{"compound": "trigonal Se", "system": "+1% strain applied along the [0001] axis", "method": "PBE+D3(BJ)", "electron band mass [m₀]": 0.08}
{"compound": "WS3", "space_group": "P4/ncc", "method": "PBEsol", "electron band mass [m₀]": 0.39}
{"compound": "Al3GaAsSb3", "space_group": "Cm", "system": "ε_biax = -2% in the (100) plane", "method": "LDA", "electron band mass [m₀]": 0.08}
{"compound": "Bi3AsO7", "space_group": "P-1", "system": "ε_biax = +0.5% in the (001) plane", "method": "PBE", "electron band mass [m₀]": 0.92}
{"compound": "Zn2As2O7", "space_group": "C2/m", "system": "ε_biax = +1% in the (010) plane", "method": "r2SCAN", "electron band mass [m₀]": 0.30}
{"compound": "NbTaLi2O6", "space_group": "R-3", "method": "SCAN", "electron band mass [m₀]": 0.64}
{"compound": "AlGa2As3", "space_group": "Imm2", "system": "+2% (001) biaxial strain, out-of-plane dimension fixed", "method": "PBEsol+D3(BJ)", "electron band mass [m₀]": 0.05}
{"compound": "NbAlSr3O7", "space_group": "I4mm", "method": "rSCAN", "electron band mass [m₀]": 0.42}